compound & system & functional & remark & molecular adsorption energy, E(surface + molecule) − E(surface) − E(molecule) [eV] \\
\hline
methyl-functionalized amorphous SiO$_{2}$ (model of SiOCH) with 2.8 Si-CH$_{3}$/nm² and 1.4 OH/nm² & (dimethylamino)trimethylsilane adsorbed, supercell area of 1.45 nm² & rev-vdW-DF2//r2SCAN+rVV10 & not checked against measurements; one patch of a glass that a learned potential made; the slab may have a lower form & -0.79 \\
clean W(110) surface & MoCl5 adsorbed on a full inhibitor layer of hexanethiol (bound by HexSH → C6H13S* + ½ H2; 6.1 per nm²), supercell area of 1.48 nm² & optB88-vdW//r2SCAN+rVV10 & not checked against measurements; the adsorbed precursor is ionized, so this holds only at about one per cell & -1.28 \\
amorphous Si$_{3}$N$_{4}$ with 4.3×10¹⁴ cm⁻² NH$_{2}$ and 4.3×10¹⁴ cm⁻² NH & H2O adsorbed on a full inhibitor layer of pivalic acid (bound by tBuCOOH + NH2* → C5H9O2* + NH3; 3.4 per nm²), supercell area of 1.16 nm² & r2SCAN+rVV10 & this method missed its lab check on layers' densities and losses; one patch of a glass that a learned potential made; the slab has a lower form & -0.46 \\
bare Mo(110) & Mo(CO)6 adsorbed on a full inhibitor layer of butanoic acid (bound by nPrCOOH → C4H7O* + O* + ½ H2; 3.9 per nm²), 1.54 nm² cell & optB88-vdW//r2SCAN+rVV10 & not checked against measurements & -0.62 \\
TiN (100), bare & RuO4 adsorbed on a full inhibitor layer of pyridine (bound by pyridine → C5H4N* + ½ H2; 4.5 per nm²), less one molecule per cell,, supercell area of 1.78 nm² & r2SCAN+rVV10 & not checked against measurements; its electronic state is in doubt & -5.69 \\
amorphous Al2O3 with 7.2 OH per nm² & MoCl5 adsorbed on a full inhibitor layer of methanethiol (bound by MeSH + OH* → CH3S* + H2O; 4.5 per nm²), 1.11 nm² cell & HSE06-D3(BJ)//r2SCAN+rVV10 & not checked against measurements; one patch of a glass that a learned potential made; the slab has a lower form & -1.67 \\
clean Ru(0001) surface & tris(dimethylamino)silane adsorbed, supercell area of 1.01 nm² & optB88-vdW//r2SCAN+rVV10 & not checked against measurements & -1.58 \\
amorphous HfO2 with 6.7 OH per nm² & SnCl4 adsorbed, 1.19 nm² cell & r2SCAN+rVV10 & not checked against measurements; one patch of a glass that a learned potential made & -2.24 \\